Calculated properties

SrMgBiF in P4/nmm, holes by HSE06 with spin–orbit coupling => peak thermoelectric power factor per relaxation time at 300 K for a thermopower magnitude of 100 μV/K or more 5.5 ×10¹⁰ W/(m K² s), peak thermoelectric power factor per relaxation time at 600 K for a thermopower magnitude of 100 μV/K or more 26 ×10¹⁰ W/(m K² s)
Bi₇Ta₃O₁₈ in C2/m, holes by r²SCAN with spin–orbit coupling => max. power factor/τ (T = 300 K) 3.6 ×10¹⁰ W/(m K² s), max. power factor/τ (T = 600 K) 5.2 ×10¹⁰ W/(m K² s), max. power factor/τ (T = 900 K) 5.9 ×10¹⁰ W/(m K² s)
Li2ZnGeO4 in Pmn21, electrons by r²SCAN with spin–orbit coupling => max. power factor/τ (T = 300 K) 2.6 ×10¹⁰ W/(m K² s), max. power factor/τ (T = 600 K) 7.2 ×10¹⁰ W/(m K² s), max. power factor/τ (T = 900 K) 13 ×10¹⁰ W/(m K² s)
Ag₂InF₅ in Cmcm, holes by r²SCAN with spin–orbit coupling (remark: The undoped crystal's own electrons and holes change the coefficient by 10 μV/K or more up to 10¹⁸ per cm³ at 900 K, and the second set's often at heavier doping and lower temperature too. Those values hang on the gap, and on giving electrons and holes the same relaxation time. r2SCAN usually makes a gap too narrow. HSE06 gives these bands a gap of 2.94 eV; The holes are so heavy that they may hop rather than move in bands, which the calculation assumes) => max. power factor/τ (T = 300 K) 11 ×10¹⁰ W/(m K² s), max. power factor/τ (T = 600 K) 11 ×10¹⁰ W/(m K² s), max. power factor/τ (T = 900 K) 11 ×10¹⁰ W/(m K² s)